AlGaInSb3 in Imm2, no. 44, (100) surface, d_slab = 8.9 Å | GGA-PBEsol | ionisation energy 4.62 eV
InPd2CaSr in Cc, no. 9 | LDA | ΔEf -0.74 eV/atom
monoclinic dicopper tin trisulfide, (010) surface, d_slab = 11.4 Å | GGA-PBEsol | E_surf 0.52 J m⁻²
gamma-CuTi, neutral Cu vacancy (V_Cu), supercell of 32 atoms | LDA | DOS within ~0.4 eV of EF 0.664 states/eV per atom
In2SeS in R3m, no. 160, two-dimensional structure, 1L | PBE+D3(BJ) (remark: doubtful) | ionisation energy 6.31 eV
Sb2STe2 in P1, no. 1, neutral Te-on-Sb antisite defect (Te_Sb) (site 3 of 6), supercell of 30 atoms | PBE+D3(BJ) | mean radial displacement of the defect's first coordination shell (positive outward) 0.039 Å | maximum host-atom displacement Δr_max 0.181 Å
NbSiC2 in P63mc, no. 186, neutral C-on-Si antisite defect (C_Si), 32 atoms per supercell, pure elements as reference | r²SCAN | formation energy E_f 4.58 eV
TiHf2N3 in Immm, no. 71, (001) surface, d_slab = 18.9 Å | GGA-PBE | mean nearest-neighbor separation 2.182 Å | film thickness measured between the outermost atomic centers 17.24 Å | minimum atomic pair distance r_min 2.049 Å
GaInAs2 in Cm, no. 8, (010) surface, d_slab = 10.4 Å | GGA-PBEsol | CBM depth below vacuum 4.16 eV
titanium dioxide in Pnma, no. 62, neutral O vacancy (V_O) (3-fold site), 24-site supercell, μ_O at the O-rich limit | GGA-PBEsol (remark: doubtful: it includes the strain energy of another functional's geometry) | formation energy E_f 5.26 eV
Cd5S2Se2Te in I-4m2, no. 119, (100) surface, d_slab = 4.3 Å | HSEsol | calculated smallest direct gap 2.356 eV
CoRh in P-6m2, no. 187, (11-20) surface, d_slab = 4.0 Å | GGA-PBE | E_surf 2.29 J m⁻²